Computed values

AlCu₃Ag₄ (I4/mmm), +2.4% uniaxial strain along [001]
functional: r2SCAN
mean transverse strain: -0.963 %